Relaxed structures from a DFT study of Co substituting for Al at the coincidence interface of Al-terminated θ-CuAl2(001) with N-terminated WC-type TaN(0001)

They can include metastable forms and reference structures, such as a clean host or a free molecule. Learned potentials proposed many of the starting structures, and made any amorphous part.

A slab (Al69CoCu35N60Ta45), relaxed in r2SCAN with the first 48 atoms held:
210
Lattice="6.0007 6.0007 0 -12.0015 6.0007 0 0 0 35.67" pbc="T T F"
Ta 0.441 1.294 13.439
Ta 2.414 3.296 13.401
Ta -6.003 5.741 13.444
Ta -8.792 6.501 13.379
Ta -3.972 7.672 13.428
Ta -4.737 10.483 13.443
Ta -2.379 2.1 13.466
Ta -5.167 2.895 13.484
Ta -0.363 4.107 13.478
Ta -3.17 4.881 13.535
Ta 4.445 5.267 13.467
Ta 1.62 6.073 13.479
Ta -1.151 6.881 13.515
Ta -6.811 8.509 13.485
Ta -2.006 9.705 13.464
N 0.851 2.896 14.829
N -1.916 3.66 14.823
N -4.884 4.519 14.79
N -7.643 5.353 14.808
N 0.045 5.705 14.819
N -10.351 6.089 14.806
N -2.757 6.54 14.824
N -5.588 7.357 14.766
N 2.057 7.645 14.844
N -8.462 8.091 14.787
N -3.585 9.213 14.848
N -1.157 0.886 14.882
N 2.834 4.846 14.869
N -6.291 10.122 14.871
N -0.752 8.518 15.038
Al -6.489 4.3 15.822
Al -5.239 8.851 15.843
Al -0.708 2.571 15.868
Al 3.184 6.413 15.864
Al -8.789 6.513 15.942
Al -2.411 8.03 15.896
Al -5.866 11.696 15.854
Al 2.431 3.262 15.98
Cu -4.394 6.072 15.993
Al 0.871 7.958 16.275
Cu -2.256 4.601 16.615
Al 0.235 5.35 16.665
Al -6.303 6.619 17.544
Al -4.516 4.263 17.617
Cu -1.063 0.654 17.703
Cu -2.762 2.56 17.84
Cu -3.429 9.233 17.809
Cu -8.434 8.206 17.868
N -1.25 0.968 6.515
N 0.751 2.969 6.51
N -2.046 3.766 6.535
N -4.841 4.563 6.535
N 2.753 4.971 6.513
N -7.643 5.363 6.508
N -0.045 5.766 6.534
N -10.449 6.167 6.499
N -2.842 6.563 6.536
N -5.645 7.365 6.512
N 1.955 7.767 6.533
N -8.447 8.169 6.498
N -0.841 8.562 6.533
N -3.644 9.365 6.512
N -6.45 10.17 6.506
Ta 0.403 1.316 7.565
Ta -2.394 2.114 7.592
Ta -5.192 2.912 7.6
Ta 2.405 3.318 7.561
Ta -0.393 4.114 7.59
Ta -3.191 4.912 7.605
Ta 4.405 5.317 7.573
Ta -5.994 5.714 7.578
Ta 1.607 6.115 7.591
Ta -8.796 6.516 7.553
Ta -1.191 6.912 7.603
Ta -3.994 7.715 7.578
Ta -6.795 8.516 7.566
Ta -1.992 9.714 7.578
Ta -4.796 10.516 7.564
N -1.177 0.893 9.141
N 0.822 2.896 9.135
N 2.827 4.899 9.14
N -7.568 5.285 9.136
N -10.377 6.09 9.124
N -5.571 7.291 9.14
N -8.372 8.095 9.125
N -3.567 9.287 9.14
N -6.373 10.092 9.134
N -1.975 3.694 9.162
N -4.768 4.488 9.163
N 0.027 5.695 9.161
N -2.766 6.486 9.165
N 2.027 7.694 9.161
N -0.768 8.487 9.162
Ta 0.423 1.292 10.542
Ta 2.426 3.295 10.535
Ta -8.775 6.49 10.525
Ta -6.774 8.494 10.547
Ta -4.773 10.489 10.542
Ta -2.374 2.093 10.571
Ta -5.172 2.892 10.581
Ta -0.375 4.094 10.568
Ta -3.172 4.889 10.588
Ta 4.429 5.293 10.554
Ta -5.972 5.692 10.555
Ta 1.628 6.094 10.569
Ta -1.17 6.891 10.585
Ta -3.97 7.686 10.554
Ta -1.968 9.687 10.557
N -1.175 0.89 11.993
N 0.82 2.891 11.978
N -1.98 3.698 12.025
N -4.779 4.498 12.026
N 2.835 4.899 11.992
N -7.58 5.293 11.98
N 0.025 5.7 12.019
N -10.387 6.095 11.968
N -2.764 6.479 12.026
N -5.591 7.309 11.982
N 2.022 7.699 12.018
N -8.379 8.103 11.964
N -0.774 8.499 12.023
N -3.572 9.291 11.986
N -6.373 10.095 11.997
Cu -10.688 7.277 17.706
Cu 2.158 6.403 18.09
Cu -0.395 3.399 18.156
Cu -6.934 3.85 18.231
Cu -6.06 9.094 18.204
Cu -3.789 6.678 18.253
Al -8.796 5.529 18.505
Al 3.875 4.61 18.878
Al -2.348 4.737 19.231
Al -1.699 7.645 19.255
Al -5.508 11.448 19.35
Al 0.285 5.652 19.532
Al 1.718 2.948 19.575
Al -4.453 2.516 19.706
Al -1.518 1.483 19.797
Al -5.568 5.403 19.825
Al -7.294 7.427 19.908
Al -4.354 8.577 19.93
Cu -0.552 3.575 20.615
Cu 2.421 6.349 20.606
Cu -9.574 6.619 20.556
Cu -6.548 3.338 20.728
Cu -6.485 9.548 20.705
Cu -3.508 6.386 20.753
Al 0.425 1.484 21.775
Al 4.464 5.492 21.789
Al -2.687 2.564 21.902
Al 1.476 4.432 21.933
Al -7.589 5.426 21.858
Al -1.493 5.527 21.932
Al -4.422 10.458 21.892
Al -5.617 7.349 22.043
Al 0.417 7.375 21.994
Al -2.546 8.44 21.988
Al -8.617 8.555 21.989
Al -4.545 4.369 22.061
Cu -0.581 3.485 23.038
Cu 2.451 6.427 23.135
Cu -6.582 3.401 23.194
Cu -3.514 6.43 23.181
Cu -9.574 6.467 23.162
Cu -6.516 9.483 23.2
Al -5.773 11.711 23.88
Al -1.67 1.629 24.087
Al 1.392 2.499 24.243
Al 3.365 4.307 24.218
Al -8.611 4.4 24.238
Al 0.466 5.369 24.203
Al -4.467 8.461 24.234
Al -2.586 4.414 24.304
Al -5.633 5.486 24.344
Al -7.553 7.431 24.269
Al -4.582 2.473 24.374
Al -1.467 7.31 24.471
Cu -3.628 6.474 25.615
Cu -6.657 3.416 25.655
Cu -0.521 3.442 25.672
Al -9.901 6.342 25.848
Al 2.552 6.388 25.82
Al -6.312 9.829 25.759
Al -0.551 0.727 26.138
Cu -2.809 2.756 26.195
Cu 1.827 4.007 26.241
Cu -5.859 7.432 26.325
Cu -8.361 8.374 26.447
Al -7.487 5.562 26.485
Cu 0.109 5.858 26.525
Al -3.569 9.379 26.656
Al -4.789 4.591 26.851
Cu -1.784 7.61 27.007
Al -2.146 5.058 27.062
Cu 0.983 8.037 27.168
Cu 4.089 4.958 27.363
Co 1.029 1.674 27.663
Al -4.002 7.014 28.119
Al -5.32 11.25 28.064
Al 0.016 3.836 28.196
Al -6.753 3.41 28.354
Al -6.611 8.833 28.366
Al -1.286 1.357 28.518
Al 2.08 5.999 28.489
Al -8.906 6.745 28.463
Al 2.624 3.34 28.614
Al -3.338 2.995 28.758
Al -6.379 6.007 28.881
Al -0.534 6.564 28.944
Al -2.736 5.305 29.767

A slab (Al70Cu35N60Ta45), relaxed in r2SCAN with the first 48 atoms held:
210
Lattice="6.0007 6.0007 0 -12.0015 6.0007 0 0 0 35.67" pbc="T T F"
Ta 0.441 1.294 13.439
Ta 2.414 3.296 13.401
Ta -6.003 5.741 13.444
Ta -8.792 6.501 13.379
Ta -3.972 7.672 13.428
Ta -4.737 10.483 13.443
Ta -2.379 2.1 13.466
Ta -5.167 2.895 13.484
Ta -0.363 4.107 13.478
Ta -3.17 4.881 13.535
Ta 4.445 5.267 13.467
Ta 1.62 6.073 13.479
Ta -1.151 6.881 13.515
Ta -6.811 8.509 13.485
Ta -2.006 9.705 13.464
N 0.851 2.896 14.829
N -1.916 3.66 14.823
N -4.884 4.519 14.79
N -7.643 5.353 14.808
N 0.045 5.705 14.819
N -10.351 6.089 14.806
N -2.757 6.54 14.824
N -5.588 7.357 14.766
N 2.057 7.645 14.844
N -8.462 8.091 14.787
N -3.585 9.213 14.848
N -1.157 0.886 14.882
N 2.834 4.846 14.869
N -6.291 10.122 14.871
N -0.752 8.518 15.038
Al -6.489 4.3 15.822
Al -5.239 8.851 15.843
Al -0.708 2.571 15.868
Al 3.184 6.413 15.864
Al -8.789 6.513 15.942
Al -2.411 8.03 15.896
Al -5.866 11.696 15.854
Al 2.431 3.262 15.98
Cu -4.394 6.072 15.993
Al 0.871 7.958 16.275
Cu -2.256 4.601 16.615
Al 0.235 5.35 16.665
Al -6.303 6.619 17.544
Al -4.516 4.263 17.617
Cu -1.063 0.654 17.703
Cu -2.762 2.56 17.84
Cu -3.429 9.233 17.809
Cu -8.434 8.206 17.868
N -1.25 0.968 6.515
N 0.751 2.969 6.51
N -2.046 3.766 6.535
N -4.841 4.563 6.535
N 2.753 4.971 6.513
N -7.643 5.362 6.508
N -0.045 5.766 6.534
N -10.449 6.167 6.499
N -2.842 6.563 6.536
N -5.645 7.365 6.513
N 1.955 7.767 6.533
N -8.447 8.169 6.498
N -0.841 8.562 6.533
N -3.644 9.365 6.512
N -6.45 10.17 6.506
Ta 0.403 1.316 7.564
Ta -2.394 2.114 7.592
Ta -5.192 2.912 7.6
Ta 2.405 3.317 7.561
Ta -0.393 4.114 7.589
Ta -3.191 4.912 7.605
Ta 4.405 5.317 7.573
Ta -5.994 5.714 7.578
Ta 1.607 6.115 7.591
Ta -8.796 6.516 7.553
Ta -1.191 6.912 7.602
Ta -3.994 7.715 7.579
Ta -6.795 8.516 7.566
Ta -1.993 9.714 7.578
Ta -4.796 10.516 7.564
N -1.177 0.893 9.141
N 0.822 2.896 9.135
N 2.827 4.899 9.14
N -7.568 5.285 9.136
N -10.377 6.09 9.124
N -5.571 7.291 9.14
N -8.372 8.095 9.125
N -3.567 9.287 9.14
N -6.373 10.092 9.134
N -1.975 3.694 9.162
N -4.768 4.488 9.163
N 0.027 5.695 9.161
N -2.766 6.486 9.165
N 2.027 7.694 9.161
N -0.768 8.487 9.162
Ta 0.423 1.292 10.541
Ta 2.426 3.295 10.535
Ta -8.775 6.49 10.525
Ta -6.774 8.494 10.547
Ta -4.773 10.489 10.542
Ta -2.374 2.093 10.571
Ta -5.172 2.892 10.581
Ta -0.375 4.094 10.568
Ta -3.172 4.889 10.588
Ta 4.429 5.293 10.554
Ta -5.972 5.692 10.555
Ta 1.628 6.094 10.569
Ta -1.17 6.891 10.585
Ta -3.97 7.686 10.554
Ta -1.968 9.687 10.557
N -1.175 0.89 11.993
N 0.82 2.891 11.978
N -1.98 3.698 12.025
N -4.778 4.498 12.026
N 2.835 4.899 11.992
N -7.58 5.293 11.98
N 0.025 5.701 12.019
N -10.387 6.095 11.968
N -2.764 6.479 12.026
N -5.591 7.309 11.982
N 2.022 7.699 12.018
N -8.379 8.103 11.964
N -0.774 8.499 12.023
N -3.572 9.291 11.986
N -6.373 10.096 11.997
Cu -10.688 7.278 17.718
Cu 2.165 6.397 18.09
Cu -0.384 3.383 18.167
Cu -6.939 3.87 18.22
Cu -3.788 6.677 18.242
Cu -6.056 9.085 18.206
Al -8.798 5.531 18.505
Al 3.882 4.604 18.876
Al -2.335 4.728 19.228
Al -1.676 7.639 19.197
Al -5.499 11.433 19.335
Al 0.292 5.635 19.526
Al 1.74 2.938 19.603
Al -4.408 2.508 19.715
Al -1.509 1.473 19.803
Al -5.56 5.418 19.817
Al -7.304 7.427 19.907
Al -4.353 8.565 19.927
Cu -0.527 3.556 20.637
Cu 2.427 6.322 20.607
Cu -9.578 6.605 20.567
Cu -6.523 3.328 20.681
Cu -3.483 6.388 20.729
Cu -6.48 9.54 20.706
Al 0.43 1.466 21.814
Al -7.607 5.41 21.803
Al 4.462 5.473 21.798
Al -2.663 2.541 21.922
Al -1.473 5.512 21.913
Al -2.523 8.452 21.944
Al -4.424 10.456 21.883
Al -4.505 4.371 22.029
Al 1.495 4.421 21.968
Al -5.616 7.321 22.023
Al 0.417 7.37 21.978
Al -8.617 8.536 22.016
Cu -6.566 3.449 23.137
Cu -0.543 3.473 23.07
Cu 2.453 6.425 23.125
Cu -3.484 6.438 23.151
Cu -9.576 6.451 23.18
Cu -6.509 9.462 23.191
Al -5.784 11.677 23.918
Al -1.614 1.591 24.105
Al -8.587 4.39 24.199
Al -2.535 4.437 24.248
Al -4.453 8.442 24.19
Al -4.561 2.522 24.269
Al 1.433 2.473 24.316
Al 3.403 4.312 24.256
Al 0.457 5.373 24.265
Al -5.599 5.533 24.31
Al -7.536 7.441 24.292
Al -1.429 7.384 24.398
Cu -6.686 3.528 25.603
Cu -3.496 6.499 25.599
Cu -0.496 3.395 25.709
Al 2.548 6.419 25.744
Al -6.282 9.726 25.739
Al -9.908 6.166 25.79
Cu -2.846 2.807 26.077
Al -0.71 0.572 26.286
Cu 1.836 4.058 26.277
Cu -5.668 7.404 26.392
Al -7.441 5.697 26.488
Cu -8.461 8.277 26.502
Al -3.5 9.201 26.592
Cu 0.247 5.859 26.677
Al -4.702 4.638 26.793
Cu 0.951 8.143 26.829
Al -1.991 5.013 26.963
Cu -1.62 7.605 26.952
Cu 4.064 4.761 27.248
Al 1.033 2.008 27.515
Al -5.063 11.056 28.058
Al -1.606 2.432 28.209
Al -3.628 6.787 28.207
Al -6.728 3.531 28.258
Al 2.312 6.188 28.433
Al -6.591 8.796 28.373
Al -8.856 6.702 28.639
Al 0.232 4.313 28.723
Al -6.148 6.133 28.819
Al 2.782 3.431 28.884
Al -0.32 6.93 28.992
Al -4.127 2.8 29.093
Al -2.361 4.801 29.606

A slab (Al69CoCu35N60Ta45), relaxed in r2SCAN with the first 48 atoms held:
210
Lattice="6.0007 6.0007 0 -12.0015 6.0007 0 0 0 35.67" pbc="T T F"
Ta 0.441 1.294 13.439
Ta 2.414 3.296 13.401
Ta -6.003 5.741 13.444
Ta -8.792 6.501 13.379
Ta -3.972 7.672 13.428
Ta -4.737 10.483 13.443
Ta -2.379 2.1 13.466
Ta -5.167 2.895 13.484
Ta -0.363 4.107 13.478
Ta -3.17 4.881 13.535
Ta 4.445 5.267 13.467
Ta 1.62 6.073 13.479
Ta -1.151 6.881 13.515
Ta -6.811 8.509 13.485
Ta -2.006 9.705 13.464
N 0.851 2.896 14.829
N -1.916 3.66 14.823
N -4.884 4.519 14.79
N -7.643 5.353 14.808
N 0.045 5.705 14.819
N -10.351 6.089 14.806
N -2.757 6.54 14.824
N -5.588 7.357 14.766
N 2.057 7.645 14.844
N -8.462 8.091 14.787
N -3.585 9.213 14.848
N -1.157 0.886 14.882
N 2.834 4.846 14.869
N -6.291 10.122 14.871
N -0.752 8.518 15.038
Al -6.489 4.3 15.822
Al -5.239 8.851 15.843
Al -0.708 2.571 15.868
Al 3.184 6.413 15.864
Al -8.789 6.513 15.942
Al -2.411 8.03 15.896
Al -5.866 11.696 15.854
Al 2.431 3.262 15.98
Cu -4.394 6.072 15.993
Al 0.871 7.958 16.275
Cu -2.256 4.601 16.615
Al 0.235 5.35 16.665
Al -6.303 6.619 17.544
Al -4.516 4.263 17.617
Cu -1.063 0.654 17.703
Cu -2.762 2.56 17.84
Cu -3.429 9.233 17.809
Cu -8.434 8.206 17.868
N -1.25 0.968 6.515
N 0.751 2.969 6.51
N -2.046 3.766 6.535
N -4.841 4.563 6.535
N 2.753 4.971 6.513
N -7.643 5.363 6.508
N -0.045 5.766 6.534
N -10.449 6.167 6.499
N -2.842 6.563 6.536
N -5.645 7.365 6.513
N 1.956 7.767 6.533
N -8.447 8.169 6.498
N -0.841 8.562 6.533
N -3.644 9.365 6.512
N -6.45 10.17 6.506
Ta 0.403 1.316 7.564
Ta -2.394 2.114 7.592
Ta -5.192 2.912 7.6
Ta 2.405 3.317 7.561
Ta -0.393 4.114 7.589
Ta -3.191 4.912 7.605
Ta 4.405 5.317 7.573
Ta -5.994 5.714 7.578
Ta 1.607 6.115 7.591
Ta -8.796 6.516 7.553
Ta -1.191 6.912 7.603
Ta -3.994 7.715 7.579
Ta -6.795 8.516 7.566
Ta -1.992 9.714 7.578
Ta -4.796 10.516 7.564
N -1.177 0.893 9.141
N 0.822 2.896 9.135
N 2.827 4.899 9.139
N -7.568 5.285 9.136
N -10.377 6.09 9.124
N -5.571 7.291 9.14
N -8.372 8.095 9.124
N -3.567 9.287 9.14
N -6.373 10.092 9.134
N -1.975 3.694 9.162
N -4.768 4.488 9.164
N 0.027 5.695 9.161
N -2.766 6.486 9.165
N 2.027 7.694 9.161
N -0.768 8.487 9.162
Ta 0.423 1.292 10.541
Ta 2.426 3.295 10.534
Ta -8.775 6.491 10.525
Ta -6.774 8.494 10.546
Ta -4.773 10.489 10.542
Ta -2.374 2.093 10.571
Ta -5.172 2.892 10.581
Ta -0.375 4.094 10.568
Ta -3.172 4.889 10.589
Ta 4.429 5.293 10.554
Ta -5.972 5.692 10.555
Ta 1.628 6.094 10.569
Ta -1.17 6.891 10.585
Ta -3.97 7.686 10.554
Ta -1.968 9.688 10.557
N -1.175 0.89 11.993
N 0.82 2.891 11.977
N -1.981 3.698 12.025
N -4.779 4.498 12.027
N 2.835 4.899 11.992
N -7.58 5.293 11.98
N 0.025 5.701 12.018
N -10.387 6.095 11.968
N -2.763 6.479 12.026
N -5.59 7.309 11.982
N 2.022 7.7 12.018
N -8.379 8.103 11.964
N -0.774 8.499 12.023
N -3.571 9.29 11.986
N -6.373 10.095 11.997
Cu -10.686 7.282 17.718
Cu 2.172 6.384 18.09
Cu -0.365 3.367 18.186
Cu -6.953 3.905 18.181
Cu -3.779 6.665 18.221
Cu -6.081 9.124 18.193
Al -8.817 5.535 18.544
Al 3.87 4.594 18.914
Al -1.658 7.633 19.13
Al -2.307 4.715 19.209
Al -5.515 11.453 19.388
Al 0.303 5.604 19.533
Al -4.333 2.478 19.721
Al 1.748 2.887 19.673
Al -1.506 1.464 19.816
Al -5.571 5.464 19.799
Al -7.34 7.456 19.915
Al -4.397 8.548 19.89
Cu -6.481 3.325 20.555
Cu 2.442 6.264 20.606
Cu -9.588 6.578 20.644
Cu -0.519 3.529 20.675
Cu -3.458 6.386 20.666
Cu -6.476 9.53 20.747
Al -7.612 5.418 21.777
Al 4.494 5.472 21.841
Al -2.541 8.498 21.799
Al 0.421 1.431 21.918
Al -4.432 4.34 21.94
Al -1.496 5.461 21.922
Al 0.418 7.345 21.884
Al -4.453 10.446 21.939
Al -2.63 2.499 21.963
Al 1.482 4.394 22.03
Al -5.62 7.357 22.027
Al -8.603 8.506 22.095
Cu -6.54 3.457 22.956
Cu -0.56 3.454 23.11
Cu -3.53 6.411 23.064
Cu 2.396 6.411 23.13
Cu -9.588 6.426 23.264
Cu -6.491 9.42 23.262
Al -1.522 7.452 24.012
Al -5.756 11.585 24.107
Al -1.661 1.495 24.158
Al -4.486 2.495 24.22
Al -8.548 4.347 24.161
Al 3.452 4.427 24.175
Al -5.591 5.468 24.153
Al 0.313 5.47 24.311
Al -4.445 8.421 24.284
Al 1.512 2.523 24.387
Al -7.537 7.342 24.36
Al -2.462 4.473 24.496
Cu -6.511 3.334 25.399
Cu -3.366 6.552 25.526
Cu -0.552 3.286 25.561
Al 2.435 6.3 25.888
Al -6.467 9.536 25.932
Al -9.878 6.124 25.965
Cu -0.726 6.939 26.184
Cu -2.81 2.527 26.34
Cu -5.67 7.086 26.266
Al -0.622 0.763 26.409
Al -4.512 4.515 26.413
Cu 3.078 4.008 26.547
Al -2.771 8.813 26.462
Al -7.326 5.281 26.563
Cu 0.62 4.966 26.841
Cu -8.096 7.661 26.803
Cu 1.345 2.336 26.927
Co -2.153 4.866 27.058
Al -0.369 8.944 27.923
Al -3.488 6.623 28.032
Cu 1.395 7.284 28.013
Al -4.508 10.215 27.995
Al -0.755 3.239 28.076
Al -7.174 10.732 28.361
Al -0.789 6.18 28.544
Al -3.55 3.599 28.649
Al -6.238 8.129 28.552
Al -2.229 1.156 28.691
Al 0.653 0.8 28.78
Al 2.061 5.043 28.827
Al -5.815 5.444 28.892
Al -8.548 6.042 28.861
Al -9.033 8.659 28.924

A slab (Al69CoCu35N60Ta45), relaxed in r2SCAN with the first 48 atoms held:
210
Lattice="6.0007 6.0007 0 -12.0015 6.0007 0 0 0 35.67" pbc="T T F"
Ta 0.441 1.294 13.439
Ta 2.414 3.296 13.401
Ta -6.003 5.741 13.444
Ta -8.792 6.501 13.379
Ta -3.972 7.672 13.428
Ta -4.737 10.483 13.443
Ta -2.379 2.1 13.466
Ta -5.167 2.895 13.484
Ta -0.363 4.107 13.478
Ta -3.17 4.881 13.535
Ta 4.445 5.267 13.467
Ta 1.62 6.073 13.479
Ta -1.151 6.881 13.515
Ta -6.811 8.509 13.485
Ta -2.006 9.705 13.464
N 0.851 2.896 14.829
N -1.916 3.66 14.823
N -4.884 4.519 14.79
N -7.643 5.353 14.808
N 0.045 5.705 14.819
N -10.351 6.089 14.806
N -2.757 6.54 14.824
N -5.588 7.357 14.766
N 2.057 7.645 14.844
N -8.462 8.091 14.787
N -3.585 9.213 14.848
N -1.157 0.886 14.882
N 2.834 4.846 14.869
N -6.291 10.122 14.871
N -0.752 8.518 15.038
Al -6.489 4.3 15.822
Al -5.239 8.851 15.843
Al -0.708 2.571 15.868
Al 3.184 6.413 15.864
Al -8.789 6.513 15.942
Al -2.411 8.03 15.896
Al -5.866 11.696 15.854
Al 2.431 3.262 15.98
Cu -4.394 6.072 15.993
Al 0.871 7.958 16.275
Cu -2.256 4.601 16.615
Al 0.235 5.35 16.665
Al -6.303 6.619 17.544
Al -4.516 4.263 17.617
Cu -1.063 0.654 17.703
Cu -2.762 2.56 17.84
Cu -3.429 9.233 17.809
Cu -8.434 8.206 17.868
N -1.25 0.968 6.515
N 0.751 2.969 6.51
N -2.046 3.766 6.535
N -4.841 4.563 6.535
N 2.753 4.971 6.513
N -7.643 5.362 6.508
N -0.045 5.766 6.534
N -10.449 6.167 6.499
N -2.842 6.562 6.536
N -5.645 7.365 6.513
N 1.955 7.767 6.533
N -8.447 8.169 6.498
N -0.841 8.562 6.533
N -3.644 9.365 6.512
N -6.45 10.17 6.506
Ta 0.403 1.316 7.564
Ta -2.394 2.114 7.592
Ta -5.192 2.912 7.6
Ta 2.405 3.317 7.561
Ta -0.393 4.114 7.589
Ta -3.191 4.912 7.605
Ta 4.405 5.317 7.573
Ta -5.994 5.714 7.578
Ta 1.607 6.115 7.591
Ta -8.796 6.516 7.553
Ta -1.191 6.912 7.603
Ta -3.994 7.715 7.579
Ta -6.795 8.516 7.566
Ta -1.992 9.714 7.578
Ta -4.796 10.516 7.564
N -1.177 0.893 9.141
N 0.822 2.896 9.135
N 2.827 4.899 9.139
N -7.568 5.285 9.136
N -10.377 6.09 9.124
N -5.571 7.291 9.14
N -8.372 8.095 9.124
N -3.567 9.287 9.14
N -6.373 10.092 9.134
N -1.975 3.694 9.162
N -4.768 4.488 9.164
N 0.027 5.695 9.161
N -2.766 6.486 9.165
N 2.026 7.694 9.161
N -0.768 8.487 9.162
Ta 0.423 1.292 10.541
Ta 2.426 3.294 10.534
Ta -8.775 6.49 10.525
Ta -6.774 8.494 10.546
Ta -4.773 10.489 10.542
Ta -2.374 2.093 10.57
Ta -5.172 2.892 10.581
Ta -0.375 4.093 10.568
Ta -3.172 4.889 10.589
Ta 4.429 5.293 10.554
Ta -5.972 5.692 10.555
Ta 1.628 6.094 10.569
Ta -1.17 6.891 10.585
Ta -3.97 7.686 10.554
Ta -1.968 9.687 10.557
N -1.175 0.89 11.993
N 0.82 2.891 11.978
N -1.981 3.698 12.025
N -4.779 4.498 12.026
N 2.835 4.899 11.992
N -7.58 5.293 11.98
N 0.025 5.701 12.018
N -10.387 6.095 11.968
N -2.763 6.479 12.026
N -5.591 7.309 11.982
N 2.022 7.7 12.018
N -8.379 8.103 11.964
N -0.774 8.499 12.023
N -3.571 9.29 11.986
N -6.373 10.095 11.997
Cu -10.684 7.258 17.714
Cu 2.152 6.406 18.077
Cu -0.385 3.379 18.169
Cu -6.942 3.87 18.207
Cu -6.058 9.092 18.208
Cu -3.819 6.688 18.255
Al -8.807 5.523 18.534
Al 3.863 4.602 18.899
Al -2.334 4.749 19.207
Al -1.692 7.636 19.186
Al -5.517 11.431 19.373
Al 0.281 5.632 19.507
Al 1.723 2.898 19.605
Al -4.391 2.546 19.723
Al -1.505 1.479 19.799
Al -5.582 5.434 19.814
Al -7.324 7.429 19.914
Al -4.346 8.616 19.942
Cu -6.54 3.33 20.642
Cu -0.55 3.558 20.636
Cu 2.409 6.351 20.569
Cu -9.598 6.576 20.608
Cu -3.498 6.402 20.712
Cu -6.494 9.522 20.74
Al 4.455 5.484 21.75
Al -7.618 5.404 21.803
Al 0.399 1.438 21.852
Al -2.649 2.556 21.924
Al 1.453 4.442 21.909
Al -1.525 5.496 21.923
Al 0.38 7.361 21.919
Al -2.547 8.457 21.941
Al -4.49 4.364 21.995
Al -8.664 8.527 22.006
Al -4.479 10.399 21.992
Al -5.631 7.381 22.06
Cu -6.55 3.407 23.07
Cu -0.566 3.459 23.054
Cu -3.549 6.465 23.123
Cu 2.409 6.481 23.067
Cu -9.643 6.403 23.181
Cu -6.559 9.424 23.264
Al 3.264 4.419 24.017
Al -5.901 11.644 23.999
Al -1.688 1.608 24.156
Al -8.514 4.342 24.215
Al 0.414 5.418 24.184
Al -5.615 5.468 24.201
Al -7.623 7.318 24.216
Al -4.572 2.441 24.325
Al 1.427 2.46 24.328
Al -2.571 4.41 24.33
Al -1.53 7.346 24.293
Al -4.427 8.582 24.497
Cu -6.641 3.32 25.525
Cu -0.509 3.453 25.61
Cu -3.604 6.421 25.551
Al -9.895 5.976 25.751
Al -6.878 9.704 25.8
Al 2.53 6.361 25.87
Cu -5.915 7.398 26.064
Cu -2.747 2.66 26.337
Al -0.711 0.719 26.378
Cu 2.503 4.021 26.351
Al -4.649 4.366 26.478
Al -7.237 5.512 26.501
Cu 0.254 5.62 26.597
Cu -8.334 7.805 26.64
Co -2.95 9.922 26.664
Cu 1.249 1.996 26.799
Cu -1.656 7.472 26.834
Al -2.171 5.083 27.147
Cu 0.964 7.93 27.126
Al -3.974 7.892 27.542
Al -5.047 10.328 27.748
Al -0.884 9.415 28.129
Al -0.201 3.51 28.158
Al 4.368 4.834 28.233
Al -9.017 6.004 28.398
Al -6.66 8.173 28.461
Al -2.309 1.45 28.635
Al 1.804 5.465 28.615
Al -5.528 5.758 28.742
Al 2.582 2.809 28.764
Al 0.392 0.847 28.87
Al -3.833 3.592 28.869
Al -0.582 6.541 28.875
